A15 Mo3Ge, Bi substitutional on Mo, 1 in 24 by PET-MAD-S 1.6 (machine-learned potential) -> ΔE_sub 4.4 eV
chalcopyrite AlAgS2, neutral Al vacancy, 40-atom cell by DFT-LDA (remark: doubtful) -> net spin magnetisation per cell 0.248 μ_B, maximum site-projected spin moment 0.016 μ_B
bismuth indium telluride BiIn3Te6 [P21/m], free-standing 2D crystal, 2 layers by HSE06+D3(BJ) -> calculated energy band gap 0.4 eV
Ag4TeO4S [P213], Se substitutional on S, 1 in 4 by SevenNet-l3i5 (machine-learned potential) -> ΔE_sub 3.1 eV
VRuGa [I4mm], Mo substituting for V, 1 in 9 by HSE -> density of states N(E) averaged over approximately EF ± 0.4 eV 0.363 states/eV per atom
BiCa8As3O2 [Amm2] by HSE (remark: doubtful: it includes the strain energy of another functional's geometry) -> energy relative to the composition-weighted average of Ca4Bi2O and Ca4As2O in their I4/mmm forms 10.98 meV/atom
pyrite-type PbO2, Rh substitutional on Pb, 1 in 8 by DFT-LDA (remark: doubtful: the moment doesn't fit the electron count, so bands are partly filled on this k-mesh) -> calculated gap between the highest occupied and lowest unoccupied levels 0.000 eV
Pd-Sn compound Pd2Sn [Pnma] by HSE -> density of states N(E) averaged over approximately EF ± 0.4 eV 0.272 states/eV per atom
titanium copper antimonide TiCuSb [I4/mmm], neutral Cu self-interstitial, 30-atom cell, from the pure elements by BEEF-vdW (remark: doubtful: it includes the strain energy of another functional's geometry) -> E_f 1.7 eV
Ru-Al compound RuAl2 [I4/mmm], Pd substitutional on Al, 10% Pd by r²SCAN -> unit cell dimension a 3.092 Å, length of lattice vector c 8.686 Å, average of the 14 shortest interatomic distances from the doping site 2.814 Å, change in cell volume per atom 0.985 %
cadmium zinc selenide CdZn2Se3, neutral antisite Zn on the Cd sublattice in a sheet, 36-atom cell, from the pure elements by DFT-LDA (remark: doubtful: it includes the strain energy of another functional's geometry) -> E_f -0.3 eV
Heusler Co2MnSi [Fm-3m], Ti substitutional on Co, 1 in 16 by HSE (remark: doubtful: it includes the strain energy of another functional's geometry) -> ΔE_sub 0.6 eV
InAgP2Se6 [P-31c], free-standing 2D crystal, 2 layers by DFT-LDA -> electron affinity (EA) 5.0 eV
strontium gold phosphide SrAuP [I-4m2] by GGA-PBEsol -> lowest zone-centre optic mode frequency (negative when imaginary) 58.12 cm⁻¹
lanthanum manganese ruthenium phosphide LaMnRuP2 [I-4m2] by GGA-PBEsol -> lowest zone-centre optic mode frequency (negative when imaginary) 122.5 cm⁻¹
titanium chromium nitride TiCrN [P4/nmm], neutral Cr vacancy, 24-atom cell by DFT-LDA -> density of states N(E) averaged over approximately EF ± 0.4 eV 0.571 states/eV per atom, net spin magnetisation per cell 0.002 μ_B, maximum site-projected spin moment 0.000 μ_B
scandium palladium nickel silicide ScPdNiSi3 [C2/m], In substitutional on Pd, 1 in 8 by GGA-PBEsol -> ΔE_sub 1.8 eV
Ir-Rh-Co compound Ir5Rh2Co7 [P3m1] by DFT-LDA -> density of states N(E) averaged over approximately EF ± 0.4 eV 1.222 states/eV per atom, spin polarization ratio near the Fermi energy -10.41 %, maximum site-projected spin moment 1.829 μ_B
PbCdKCsO4 [P2/m] by BLYP (remark: doubtful: it includes the strain energy of another functional's geometry) -> formation energy per atom -1.1 eV/atom
β-cristobalite SiO2 [I-42d], Te substituting for Si, 1 in 8 by r²SCAN -> calculated widest DOS gap near the Fermi level EF 4.505 eV, calculated gap between the highest occupied and lowest unoccupied levels 4.505 eV [expt.: undoped SiO2 (quartz, P3121): band gap = 9.0 eV (approximate)]
Y-Pd-Mg compound Y3Pd2Mg [P4/mmm] by r²SCAN -> bulk modulus B0 64 GPa
Cu2SnTe3 [Cm], Mg substituting for Cu, 1 in 10 by MS1 -> density of states N(E) averaged over approximately EF ± 0.4 eV 0.288 states/eV per atom
InGa2Al5P8 [Pm], neutral Al-on-Ga antisite (site 1 of 2), 32-atom cell, from the pure elements by r²SCAN -> E_f -0.5 eV
hafnium tantalum aluminum carbide Hf2Ta2AlC3 [P63/mmc] by PET-OMAD-S (machine-learned potential) -> elastic stiffness c44 161.6 GPa, polycrystalline Poisson's ratio ν (Hill average) 0.221